Computed values

Compound; Symmetry; Theory; Energy position of the first unoccupied 4f state from r²SCAN+U [eV]; r2SCAN+U energy of the highest occupied 4f state [eV]
Ba2EuO3; R-3m; r²SCAN+U, with Eu²⁺ and U = 5 eV; 12.6; 2.2
Eu2SiS4; P21/m; r²SCAN+U, with Eu²⁺ and U = 5 eV; 10.6; 0.4
EuSO4·H2O; P1; r²SCAN+U, with Eu²⁺ and U = 5 eV; 13.3; 2.5
EuHF; Pnma; r²SCAN+U, with Eu²⁺ and U = 5 eV; 12.2; 1.6
Eu4P2O; I4/mmm; r²SCAN+U, with Eu²⁺ and U = 5 eV; 8.9; -1.1
EuTe; P63/mmc; r²SCAN+U, with Eu²⁺ and U = 5 eV; 9.2; -1.2
EuClF; P-62m; r²SCAN+U, with Eu²⁺ and U = 5 eV; 13.3; 2.9
EuGaF5; P21; r²SCAN+U, with Eu²⁺ and U = 5 eV; 15.0; 4.0